Simulation summary

an extra In atom in amorphous SiOₓ with x = 1.75 (mean over cells' lowest sites) was studied in r2SCAN+rVV10 on r2SCAN geometries (remark: not checked against measurements; the glass is a bond-switching model; a charge between them is left out, as it didn't stay on the guest), where its transition level above valence band (+3/+1) equals 0.06 eV.
Within DD-r2SCAN, F at the O position next to a vacant Ga site (FO–VGa) in beta-Ga2O3 (on the Ga site with 4 O neighbours at a mean 1.84 Å and the O site with 3 Ga neighbours at a mean 1.91 Å, net spin 1 μB at charge -1 and 0 μB at charge -2, in a metastable form at charge -2) is found to have a transition level above valence band (-1/-2) of 3.08 eV and a transition level below conduction band (-1/-2) of 2.46 eV.
Sr on Al's site in wurtzite AlN (P63mc) (net spin 3 μB at charge +2 and 2 μB at charge +1, in a metastable form at charge +1) was studied in HSE06 hybrid DFT (remark: the spin is unsure), where its transition level above valence band (+2/+1) equals 0.24 eV and its transition level below conduction band (+2/+1) equals 5.35 eV.
H at the Te position (HTe) in rhombohedral Bi3SbTe6 (R-3m, rhombohedral) (an ordered alloy, on the 6c site with 3 Bi neighbours at a mean 3.07 Å) was studied in r2SCAN+rVV10 with HSE06 band edges (remark: spin-orbit coupling matters here, and is left out; a charge may not be stable; this method missed its lab check), where its transition level above valence band (+1/-3) equals 0.41 eV and its transition level below conduction band (+1/-3) equals 0.28 eV.
Within HSE06 hybrid DFT, Ta on In's site in zinc-blende InP (F-43m) (in its lowest form at each charge) is found to have a transition level above valence band (+2/+1) of 0.54 eV, a pressure coefficient of the transition level's height above the valence band (+2/+1) of -23 meV/GPa and a pressure coefficient of the transition level's depth below the conduction band (+2/+1) of 111 meV/GPa.
Interstitial Ni in 1T-HfS2 (P-3m1) was studied in HSE06 hybrid DFT (remark: a lower state may be missing; less sure for a partly filled d or f shell; a charge may not be stable; this method missed its lab check), where its transition level above valence band (+2/+1) equals 1.27 eV, its transition level below conduction band (+2/+1) equals 0.60 eV, its transition level above valence band (+1/0) equals 1.35 eV and its transition level below conduction band (+1/0) equals 0.51 eV.
A Ga antisite on the As site next to the H interstitial (Ga(As)–H(i)) in cubic GaAs (net spin 1 μB at charge 0 and 0 μB at charge -1) was studied in r2SCAN meta-GGA (remark: this method missed its lab check), where its transition level above valence band (0/-1) equals 0.30 eV and its transition level below conduction band (0/-1) equals 0.66 eV.
Within HSE06 hybrid DFT, Se at the N position (SeN) in monoclinic GaAl7N8 (Cm, monoclinic) (an ordered alloy, on the 4b site with 3 Al + 1 Ga neighbours at a mean 1.90 Å) (remark: a lower state may be missing; a charge may not be stable; the host's gap may be too narrow; this method missed its lab check) is found to have a transition level above valence band (0/-1) of 5.19 eV and a transition level below conduction band (0/-1) of 0.04 eV.
Within HSE06 hybrid DFT, Si at the Hf position next to a vacant O site (SiHf–VO) in monoclinic HfO2 (on the O site with 3 Hf neighbours at a mean 2.08 Å, net spin 0 μB at charge +2 and 1 μB at charge +1) (remark: one charge is never the lowest (negative U)) is found to have a transition level above valence band (+2/+1) of 4.28 eV and a transition level below conduction band (+2/+1) of 1.44 eV.
Nb at the Si position (NbSi) in zircon-type HfSiO4 was studied in r2SCAN with HSE06 band edges (remark: less sure for a partly filled d or f shell; an unsure finite-size correction; the carriers may be the host's own; a charge may not be stable; the host's gap may be too narrow; this method missed its lab check), where its transition level above valence band (-4/-5) equals 6.88 eV and its transition level below conduction band (-4/-5) equals 0.37 eV.
Within r2SCAN with HSE06 band edges, Bi at the La position (BiLa) in hexagonal La2O3 (P-3m1, trigonal) (remark: spin-orbit coupling matters here, and is left out; r2SCAN misplaces the host's 4f levels; the host's gap may be too narrow) is found to have a transition level above valence band (-2/-4) of 4.17 eV and a transition level below conduction band (-2/-4) of 1.11 eV.
La at the Al position next to Mg at the Al position (LaAl–MgAl) in α-Al2O3 (R-3c, rhombohedral) (in its lowest form at each charge) was studied in HSE06 hybrid DFT (remark: not checked against measurements), where its transition level above valence band (0/-1) equals 1.50 eV, its pressure coefficient of the transition level's height above the valence band (0/-1) equals 4 meV/GPa and its pressure coefficient of the transition level's depth below the conduction band (0/-1) equals 48 meV/GPa.